Calculated properties

| formula | case | method | remark | O-Cu separation at the saddle point (bond formed in the reaction) [angstrom] | H-Cl separation at the saddle point (bond formed in the reaction) [angstrom] | hydrogen-oxygen distance in the transition-state geometry, for the bond that breaks [angstrom] | chlorine-copper distance in the transition-state geometry, for the bond that breaks [angstrom] | minimum possible magnitude of the TS imaginary frequency [cm-1] |
|---|---|---|---|---|---|---|---|---|
| CuCl2(001) slab | ligand transfer Cl* + HCOOH → HCOO* + HCl, which hands HCOO to a top Cu atom (originally bonded to 4 Cl), 1.67 nm² cell | r2SCAN+rVV10 | a lower magnetic state may exist; the saddle may be that of another motion | 1.94 | 1.37 | 1.44 | 4.69 | 39 |